Calculated properties

ωB97M-V/SMD//B3LYP-D4 gives the first transition state in the aqueous cleavage of the Si-O bond of Si(OSiH3)(OH)2-OSiH3 (a cluster model of SiO2) by OH⁻ (3 further explicit waters, etchant at 1 mol/L, associative path; at this point: Si-O forms and H transfer) a Wiberg bond index of the Si–O bond to the leaving group of 0.64, an IAO charge on the central Si atom of 1.89 e, a q_IAO(leaving O) of -1.03 e and a Wiberg bond order (WBO) of the forming silicon–oxygen bond of 0.19.
ωB97M-V/SMD//B3LYP-D4 gives the fourth transition state in the aqueous cleavage of the Si-O bond of SiF2-O in the ring SiF2O(SiH2O)3 (a cluster model of SiO2) by acid hydrolysis with H3O⁺ (3 further explicit waters, etchant at 1 mol/L, associative path; at this point: Si-O breaks) a Wiberg bond index of the Si–O bond to the leaving group of 0.21, an IAO charge on the central Si atom of 2.02 e and a q_IAO(leaving O) of -0.86 e.
ωB97M-V/SMD//B3LYP-D4 gives Si(CH3)(OH)2-OSiH3 in water (before any attack on the bond shown by the dash) a Wiberg bond index of the Si–O bond to the leaving group of 0.72, an IAO charge on the central Si atom of 1.86 e, a q_IAO(leaving O) of -1.02 e, a HOMO eigenvalue of -10.980 eV and an orbital energy of the possibly diffuse LUMO of 0.730 eV.
ωB97M-V/SMD//B3LYP-D4 predicts that the second intermediate in the aqueous cleavage of the Si-O bond of Si(OH)2-O in the ring Si(OH)2O(Si(OH)2O)3 (a cluster model of SiO2) by HF (3 further explicit waters, etchant at 1 mol/L, associative path; at this point: adduct) has a Wiberg bond index of the Si–O bond to the leaving group of 0.55, an IAO charge on the central Si atom of 1.93 e, a q_IAO(leaving O) of -1.03 e and a Wiberg bond order (WBO) of the new silicon–fluorine bond of 0.47.
ωB97M-V/SMD//B3LYP-D4 gives the first transition state in the aqueous cleavage of the Si-O bond of Si(OH)F2-OH by F⁻ (3 further explicit waters, etchant at 1 mol/L, associative path; at this point: Si-F forms) a Wiberg bond index of the Si–O bond to the leaving group of 0.79, an IAO charge on the central Si atom of 2.01 e, a q_IAO(leaving O) of -0.93 e and a Wiberg bond order (WBO) of the forming silicon–fluorine bond of 0.18.
ωB97M-V/SMD//B3LYP-D4 gives the second intermediate in the aqueous cleavage of the Si-O bond of Si(NH2)(OH)2-OSiH3 (a cluster model of silicon oxynitride) by water (helped by H3PO4) (3 further explicit waters, etchant at 1 mol/L, associative path; at this point: adduct) a Wiberg bond index of the Si–O bond to the leaving group of 0.57, an IAO charge on the central Si atom of 1.85 e and a q_IAO(leaving O) of -1.01 e.
ωB97M-V/SMD//B3LYP-D4 predicts that the third transition state in the aqueous cleavage of the Si-O bond of Si(OH)F2-OSiH3 (a cluster model of SiO2) by two HF (3 further explicit waters, etchant at 1 mol/L, its parts already together, associative path; at this point: 4 H transfers) has a Wiberg bond index of the Si–O bond to the leaving group of 0.47, an IAO charge on the central Si atom of 2.02 e and a q_IAO(leaving O) of -0.92 e.
ωB97M-V/SMD//B3LYP-D4 predicts that the first transition state in the aqueous cleavage of the Si-O bond of Si(CH(CH3)2)(OH)2-OSiH3 (a cluster model of a low-k film or a silane's monolayer) by water (helped by H3PO4) (3 further explicit waters, etchant at 1 mol/L, associative path; at this point: Si-O forms and H transfer) has a Wiberg bond index of the Si–O bond to the leaving group of 0.47, an IAO charge on the central Si atom of 1.76 e, a q_IAO(leaving O) of -0.89 e and a Wiberg bond order (WBO) of the forming silicon–oxygen bond of 0.30.
ωB97M-V/SMD//B3LYP-D4 predicts that the third transition state in the aqueous cleavage of the Si-O bond of Si(OH)3-OB(OH)3⁻ (a cluster model of borosilicate glass) by HF with H3O⁺ (3 further explicit waters, etchant at 1 mol/L, its parts already together, associative path; at this point: H transfer) has a Wiberg bond index of the Si–O bond to the leaving group of 0.59, an IAO charge on the central Si atom of 1.93 e and a q_IAO(leaving O) of -0.79 e.
ωB97M-V/SMD//B3LYP-D4 predicts that the first transition state in the aqueous cleavage of the Si-O bond of Si(OH)3-OZr(OH)3 (a cluster model of a silicate of Zr) by water (helped by H3PO4) (3 further explicit waters, etchant at 1 mol/L, associative path; at this point: Si-O forms) has a Wiberg bond index of the Si–O bond to the leaving group of 0.67, an IAO charge on the central Si atom of 1.91 e, a q_IAO(leaving O) of -0.84 e and a Wiberg bond order (WBO) of the forming silicon–oxygen bond of 0.23.
ωB97M-V/SMD//B3LYP-D4 gives the first transition state in the aqueous cleavage of the Si-O bond of Si(OH)3-OSi(OH)F2 (a cluster model of SiO2) by acid hydrolysis with H3O⁺ (3 further explicit waters, etchant at 1 mol/L, associative path; at this point: Si-O forms) a Wiberg bond index of the Si–O bond to the leaving group of 0.62, an IAO charge on the central Si atom of 1.93 e, a q_IAO(leaving O) of -1.03 e and a Wiberg bond order (WBO) of the forming silicon–oxygen bond of 0.21.
ωB97M-V/SMD//B3LYP-D4 gives the second transition state in the aqueous cleavage of the Si-O bond of Si(OSiH3)F2-OSiH3 (a cluster model of SiO2) by water (helped by NH4⁺) (3 further explicit waters, etchant at 1 mol/L, associative path; at this point: H transfer) a Wiberg bond index of the Si–O bond to the leaving group of 0.71, an IAO charge on the central Si atom of 1.96 e and a q_IAO(leaving O) of -1.02 e.
ωB97M-V/SMD//B3LYP-D4 predicts that the fourth transition state in the aqueous cleavage of the Si-O bond of Si(OSiH3)2(OCH3)-OSiH3 (a cluster model of SiO2) by water (3 further explicit waters, in pure water, associative path; at this point: Si-O breaks) has a Wiberg bond index of the Si–O bond to the leaving group of 0.22, an IAO charge on the central Si atom of 1.89 e and a q_IAO(leaving O) of -0.86 e.
ωB97M-V/SMD//B3LYP-D4 predicts that the third transition state in the aqueous cleavage of the Si-O bond of Si-OH at a corner of the cube Si8O12, whose other corners bear H (a cluster model of SiO2) by HF with H3O⁺ (3 further explicit waters, etchant at 1 mol/L, its parts already together, associative path; at this point: Si-O breaks) has a Wiberg bond index of the Si–O bond to the leaving group of 0.22, an IAO charge on the central Si atom of 1.96 e and a q_IAO(leaving O) of -0.74 e.
ωB97M-V/SMD//B3LYP-D4 gives the second intermediate in the aqueous cleavage of the Si-O bond of Si(OSi(OH)3)(OH)2-OSi(OH)3 (a cluster model of SiO2) by HF (3 further explicit waters, etchant at 1 mol/L, associative path; at this point: adduct) a Wiberg bond index of the Si–O bond to the leaving group of 0.33, an IAO charge on the central Si atom of 1.94 e, a q_IAO(leaving O) of -0.87 e and a Wiberg bond order (WBO) of the new silicon–fluorine bond of 0.53.
ωB97M-V/SMD//B3LYP-D4 predicts that the first intermediate in the aqueous cleavage of the Si-O bond of SiF2-O in the ring SiF2O(SiH2O)4 (a cluster model of SiO2) by acid hydrolysis with H3O⁺ (3 further explicit waters, etchant at 1 mol/L, associative path; at this point: adduct) has a Wiberg bond index of the Si–O bond to the leaving group of 0.66, an IAO charge on the central Si atom of 1.99 e and a q_IAO(leaving O) of -1.00 e.
ωB97M-V/SMD//B3LYP-D4 gives the first transition state for cleavage of the Si–O bond in the SiO2 cluster model Si(OSiH3)(OH)2-OSiH3 by H2PO4⁻ in aqueous solution (3 further explicit waters, etchant at 1 mol/L, associative path; at this point: Si-O forms) a Wiberg bond index of the Si–O bond to the leaving group of 0.64, an IAO charge on the central Si atom of 1.87 e, a q_IAO(leaving O) of -1.00 e and a Wiberg bond order (WBO) of the forming silicon–oxygen bond of 0.28.
ωB97M-V/SMD//B3LYP-D4 gives the first transition state in the aqueous cleavage of the Si-O bond of Si(OH)3-OAl(OH)3⁻ (a cluster model of a silicate of Al) by H3PO4 (3 further explicit waters, etchant at 1 mol/L, associative path; at this point: Si-O forms) a Wiberg bond index of the Si–O bond to the leaving group of 0.79, an IAO charge on the central Si atom of 1.89 e, a q_IAO(leaving O) of -1.07 e and a Wiberg bond order (WBO) of the forming silicon–oxygen bond of 0.23.
ωB97M-V/SMD//B3LYP-D4 gives the second transition state in the aqueous cleavage of the Si-O bond of Si(OH)2(O⁻)-OSiH3 (a cluster model of SiO2 in an alkali) by water (3 further explicit waters, in pure water, associative path; at this point: Si-O breaks) a Wiberg bond index of the Si–O bond to the leaving group of 0.27, an IAO charge on the central Si atom of 1.88 e and a q_IAO(leaving O) of -1.03 e.
ωB97M-V/SMD//B3LYP-D4 gives the reaction intermediate for Si–O bond cleavage by HF2⁻ in the SiO2 cluster model Si(OH)3-OSiH3 in aqueous solution (4 further explicit waters, etchant at 1 mol/L, associative path; at this point: adduct) a Wiberg bond index of the Si–O bond to the leaving group of 0.54, an IAO charge on the central Si atom of 1.90 e, a q_IAO(leaving O) of -1.03 e and a Wiberg bond order (WBO) of the new silicon–fluorine bond of 0.47.
ωB97M-V/SMD//B3LYP-D4 predicts that the intermediate in the aqueous cleavage of the Si-O bond of Si(C2H5)(OH)2-OSiH3 (a cluster model of a low-k film or a silane's monolayer) by HF2⁻ (3 further explicit waters, etchant at 1 mol/L, associative path; at this point: adduct) has a Wiberg bond index of the Si–O bond to the leaving group of 0.57, an IAO charge on the central Si atom of 1.79 e, a q_IAO(leaving O) of -1.04 e and a Wiberg bond order (WBO) of the new silicon–fluorine bond of 0.40.
ωB97M-V/SMD//B3LYP-D4 gives the second TS in the aqueous Si-O bond-breaking reaction between H3PO4 and the Si(OSiH3)F2-OSiH3 cluster model of SiO2 (3 further explicit waters, etchant at 1 mol/L, associative path; at this point: 2 H transfers) a Wiberg bond index of the Si–O bond to the leaving group of 0.48, an IAO charge on the central Si atom of 1.97 e and a q_IAO(leaving O) of -0.91 e.
ωB97M-V/SMD//B3LYP-D4 predicts that the second transition state in the aqueous cleavage of the Si-O bond of Si(CH3)(OH)2-OSiH3 (a cluster model of a low-k organosilicate) by HO2⁻ (keeping its O-O bond) (3 further explicit waters, etchant at 1 mol/L, associative path; at this point: Si-O breaks) has a Wiberg bond index of the Si–O bond to the leaving group of 0.22, an IAO charge on the central Si atom of 1.77 e and a q_IAO(leaving O) of -1.02 e.
ωB97M-V/SMD//B3LYP-D4 predicts that the second transition state in the aqueous cleavage of the Si-O bond of Si(OH)2-O in the ring Si(OH)2O(Si(OH)2O)2 (a cluster model of strained SiO2) by water (3 further explicit waters, in pure water, associative path; at this point: Si-O breaks and H transfer) has a Wiberg bond index of the Si–O bond to the leaving group of 0.41, an IAO charge on the central Si atom of 1.88 e and a q_IAO(leaving O) of -0.95 e.